GFN1-xTB (tight binding) predicts that Si2GeSn (space group P-4m2) (+1.2% biaxial strain in the (001) plane) has an energy difference ΔE with respect to the unstrained lattice of 2.001 meV per atom and an average of the two in-plane principal stresses (tension taken as positive) of 1.060 GPa. PET-MAD-S 1.6 (machine-learned potential) gives CABB (Cs₂AgBiBr₆) (space group Fm3̄m) (-1.5% uniaxial strain parallel to [111]) an energy difference ΔE with respect to the unstrained lattice of 0.589 meV per atom and a uniaxial stress σ (positive in tension) of -0.340 GPa. SevenNet-l3i5+D3(BJ) (machine-learned potential) predicts that Zr₃GeO₈ (space group I4̄2m) (-0.5% uniaxial strain parallel to [100]) has an energy difference ΔE with respect to the unstrained lattice of 0.203 meV per atom and a uniaxial stress σ (positive in tension) of -1.082 GPa. PBEsol predicts that CdZnSn2O6 (space group R3) (+2% biaxial strain in the (10-10) plane) has an energy difference ΔE with respect to the unstrained lattice of 5.612 meV per atom and an average of the two in-plane principal stresses (tension taken as positive) of 3.715 GPa. PBEsol gives Ga₃PSb₂ (space group Imm2) ((010)-plane biaxial strain: -3.6%, cell clamped out of plane) an energy difference ΔE with respect to the unstrained lattice of 33.96 meV per atom and an average of the two in-plane principal stresses (tension taken as positive) of -6.262 GPa. MACE-MPA-0+D3(BJ) (machine-learned potential) gives Sc3In2N5 (space group I4/mmm) (+1% biaxial strain in the (001) plane) an energy difference ΔE with respect to the unstrained lattice of 2.788 meV per atom and an average of the two in-plane principal stresses (tension taken as positive) of 3.688 GPa. PBEsol gives Ag₇InO₄ (space group C2/m) ((001) in-plane biaxial strain of +0.75%) an energy difference ΔE with respect to the unstrained lattice of 0.098 meV per atom and an average of the two in-plane principal stresses (tension taken as positive) of 0.122 GPa. PBE gives SrTiO3 (space group Imma) (-2.4% biaxial strain in the (001) plane) an energy difference ΔE with respect to the unstrained lattice of 15.84 meV per atom and an average of the two in-plane principal stresses (tension taken as positive) of -8.682 GPa. GFN1-xTB (tight binding) gives InAl3PAs3 (space group Pm) (-2.4% uniaxial strain along [001], other dimensions held) an energy difference ΔE with respect to the unstrained lattice of 3.106 meV per atom and a uniaxial stress σ (positive in tension) of -1.797 GPa. MACE-MPA-0 (machine-learned potential) gives Sn2GePb5 (space group Pmm2) (+3% biaxial strain in the (001) plane) an energy difference ΔE with respect to the unstrained lattice of 4.753 meV per atom and an average of the two in-plane principal stresses (tension taken as positive) of 0.660 GPa. PET-OMat-S (machine-learned potential) predicts that ordered Hf₀.₆Zr₀.₄N (space group R3̄m) (+1.5% uniaxial strain parallel to [010]) has an energy difference ΔE with respect to the unstrained lattice of 2.484 meV per atom and a uniaxial stress σ (positive in tension) of 4.460 GPa. PET-MAD-S 1.6 (machine-learned potential) gives PdPtSi₂ (space group Pmc2₁) (-2% uniaxial strain parallel to [001]) an energy difference ΔE with respect to the unstrained lattice of 2.860 meV per atom and a uniaxial stress σ (positive in tension) of -3.120 GPa.